Computed values

LAK on r2SCAN geometries predicts that an In atom (neighbours O at 2.12, 2.19, 2.26 and 2.39 Å; H at 2.16 Å; nearest metal Ga at 2.95 Å; 2.16 Å from the defect) with the most spin in its sphere at an O vacancy holding one H (charge 0; as H on metal; the missing O was bonded to 1 In, 1 Ga and 1 Zn; nearest metals Zn at 1.9 Å, In at 2.2 Å, Ga at 2.9 Å, Zn at 3.3 Å and Zn at 3.7 Å) in amorphous phase of In-Ga-Zn-O with 1:3:2 cation stoichiometry (remark: a learned potential made the glass; this form is never the stable one in HSE06) has a net s spin on the atom (in its PAW sphere) of 0.094 electrons, a net p spin on the atom (in its PAW sphere) of 0.072 electrons and a net d spin on the atom (in its PAW sphere) of 0.005 electrons.

r²SCAN gives an In atom (neighbours O at 2.12, 2.13, 2.20, 2.22, 2.24 and 2.40 Å; nearest metal Zn at 3.06 Å; 4.86 Å from the defect) at an O vacancy (charge +1; the missing O was bonded to 2 In and 1 Zn; nearest metals In at 2.0 Å, In at 2.0 Å, Zn at 2.2 Å, Zn at 3.1 Å and Ga at 3.1 Å) in amorphous InGaZnO4 of low density (5.24 g/cm³) (remark: a learned potential made the glass; this form is never the stable one in HSE06) a net s spin on the atom (in its PAW sphere) of 0.004 electrons, a net p spin on the atom (in its PAW sphere) of 0.001 electrons and a net d spin on the atom (in its PAW sphere) of 0.000 electrons.

r²SCAN predicts that an O atom (neighbours Ga at 1.82 Å (which has 3 O), Ga at 1.87 Å (4 O), Ga at 1.99 Å (5 O); 3.69 Å from the defect) at interstitial H (charge 0; as a hydroxyl; nearest metals Ga at 2.2 Å, Ga at 2.6 Å, Ga at 2.7 Å, Ga at 2.7 Å and Ga at 2.7 Å) in amorphous Ga2O3 (remark: a learned potential made the glass; this form is never the stable one in HSE06) has a net s spin on the atom (in its PAW sphere) of 0.007 electrons and a net p spin on the atom (in its PAW sphere) of 0.051 electrons.

LAK on r2SCAN geometries predicts that an O atom (neighbours Ga at 1.83 Å (which has 5 O), In at 2.08 Å (5 O), In at 2.35 Å (5 O); 3.04 Å from the defect) at an O vacancy (charge +1; the missing O was bonded to 1 In and 2 Ga; nearest metals In at 1.7 Å, Ga at 2.0 Å, Ga at 2.0 Å, Ga at 3.6 Å and Ga at 3.8 Å) in amorphous In-Ga-Zn oxide (In:Ga:Zn = 1:2:1) (remark: a learned potential made the glass; this form is never the stable one in HSE06) has a net s spin on the atom (in its PAW sphere) of 0.007 electrons and a net p spin on the atom (in its PAW sphere) of 0.045 electrons.